Computed values

When a surface Ta atom (bonded to 5 N, and to Cl of the adsorbate; 0.5 Å below the adsorbate-free surface's top heavy atom; one of 2 alike) beside reacted SOCl2 (split into OS (on Ta) and 2 × Cl (on Ta)) on clean, distorted cubic TaN(100) surface (at a coverage of 0.65/nm²) is calculated with r2SCAN ΔSCF on r2SCAN+rVV10 geometries (remark: its lab check passed, but had no case like this; the thin slab distorts; the surface is metastable, as it has a lower form; the slab is probably too thin, so it may be 0.4 eV off; its calibration, in a metal, may not carry over; other products may be lower), the core-level Ta 4f7/2 binding energy (from the Fermi level, calibrated to one measured line) is 24.12 eV.
We ran r2SCAN ΔSCF on r2SCAN+rVV10 geometries on a surface Ta atom (bonded to 10 Ta, and to S of the adsorbate; 0.1 Å above the adsorbate-free surface's top heavy atom; one of 2 alike) beside intact adsorbed EtSH on adsorbate-free Ta(110) (at a coverage of 0.81/nm²) (remark: its lab check passed, but had no case like this; at best metastable, as a reacted form is lower) and found that its core-level Ta 4f7/2 binding energy (from the Fermi level, calibrated to one measured line) is 21.95 eV, its core-level Ta 4f7/2 binding-energy shift (relative to the substrate's own line) is 0.38 eV, its initial-state part of the Ta 4f7/2 shift (relative to the substrate's own line) is 0.46 eV and its final-state (screening) part of the Ta 4f7/2 shift (relative to the substrate's own line) is -0.08 eV.
When a Ta atom (in C8H20N2OTa; bonded to 2 N and O, and to 3 O of the surface) of the adsorbed product of the step O-Ta(NtBu)(NEt2)2* + H2O → O-Ta(NtBu)(NEt2)(OH)* + HNEt2 (earlier: Ta(NtBu)(NEt2)3 binds at O-H and loses NEt2 as HNEt2) on a-InGaZnO4 functionalized with OH at 6.9 groups/nm² (at a coverage of 0.86/nm²) is calculated with HSE06 ΔSCF on r2SCAN+rVV10 geometries (remark: its lab check passed, but had no case like this; one small patch, and a learned potential made the glass; the surface is metastable, as it has a lower form; its calibration, in a metal, may not carry over; the product may have lower forms; less sure for a transition metal in a compound), the core-level Ta 4f7/2 binding energy (from the vacuum level of the adsorbate-free surface, calibrated to one measured line) is 28.86 eV.